Computed values

| Crystal | System | Functional | Remark | BE(O 1s) relative to E_vac of the surface prior to adsorption (single-line experimental calibration) [eV] | XPS chemical shift of O 1s from the substrate component [eV] |
|---|---|---|---|---|---|
| hydroxylated (1̄11) facet of m-HfO₂ bearing 2.3 terminal and 2.3 bridging OH groups plus 2.3 adsorbed H₂O per nm² | surface O atom (bonded to H and Hf; accepting an H bond from N; level with the adsorbate-free surface's top heavy atom) beside reacted Zr(NMe2)4 (turned into C8H26N4Zr (with H2 from the slab, on O)), surface coverage 0.76 nm⁻² | HSE06 ΔSCF on r2SCAN+rVV10 geometries | its lab check passed, but had no case like this; other products may be lower | 535.48 | 0.75 |